Compound  Space group  Case  Method  Remark  Surface energy [J/m²]
monoclinic Al2GaAsSb2 (010) surface  Cm  film thickness 4.2 Å  WC  doubtful: it includes the strain energy of another functional's geometry  0.5